{"compound": "fluorinated bixbyite In₂O₃(111) at a bridging F coverage of 3.4 nm⁻²", "system": "C atom (in C5HF6O2; bonded to H and 2 C) of reacted hexafluoroacetylacetone (enol) (split into C5HF6O2 (on In) and H (on O)), coverage 0.56 × 10¹⁴ cm⁻²", "method": "r2SCAN+rVV10", "remark": "other products may be lower", "length of the C–H bond [Å]": 1.08, "d_min(C–C) [Å]": 1.39, "d_max(C–C) [Å]": 1.40, "height relative to the topmost heavy atom of the surface before adsorption [Å]": 1.9}
{"compound": "bare Pt(111)", "system": "C atom (in C12H9Co2O6; bonded to 3 H and C; one of 3 alike) of reacted dicobalt hexacarbonyl tert-butylacetylene (split into C12H9Co2O6 (on Pt) and H (on Pt)), coverage 0.94 per nm²", "method": "r2SCAN+rVV10", "remark": "other products may be lower", "length of the C–H bond [Å]": 1.09, "d(C–C) [Å]": 1.54, "height relative to the topmost heavy atom of the surface before adsorption [Å]": 4.2}
{"compound": "amorphous Ta2O5 with 4.7 OH per nm²", "system": "C atom (bonded to 3 H and Si; one of 3 alike) of intact adsorbed SiMe3(NMe2), coverage 0.79 per nm²", "method": "r2SCAN+rVV10", "remark": "one small patch, and a learned potential made the glass; the surface is metastable, as it has a lower form; at best metastable, as a reacted form is lower", "length of the C–H bond [Å]": 1.09, "length of the C–Si bond [Å]": 1.86, "height relative to the topmost heavy atom of the surface before adsorption [Å]": 0.4}
{"compound": "La₂O₃(0001) (hexagonal, hydroxylated, 10.0 OH/nm²)", "system": "C atom (in C2H5Zn; bonded to 3 H and C) of the adsorbed product of the step O-H* + ZnEt2 → O-ZnEt* + C2H6, coverage 0.83 × 10¹⁴ cm⁻²", "method": "r2SCAN+rVV10", "remark": "one of several forms of this termination; the surface is metastable, as it has a lower form; the product may have lower forms", "length of the C–H bond [Å]": 1.10, "d(C–C) [Å]": 1.54, "height relative to the topmost heavy atom of the surface before adsorption [Å]": 2.9}
{"compound": "bare TiN(100)", "system": "C atom (bonded to 3 H and N) of intact adsorbed MeNH2, coverage 0.86 per nm²", "method": "r2SCAN+rVV10", "length of the C–H bond [Å]": 1.09, "length of the C–N bond [Å]": 1.47, "height relative to the topmost heavy atom of the surface before adsorption [Å]": 3.0}
{"compound": "bare β-Si3N4(10-10)", "system": "C atom (in CH3; bonded to 3 H, and to Si of the surface; one of 2 alike) of reacted GaMe3 (split into CH3Ga (on N) and 2 × CH3 (on Si)), coverage 0.76 per nm²", "method": "r2SCAN+rVV10", "remark": "other products may be lower", "length of the C–H bond [Å]": 1.09, "length of the C-Si bond to the substrate [Å]": 1.84, "height relative to the topmost heavy atom of the surface before adsorption [Å]": 2.4}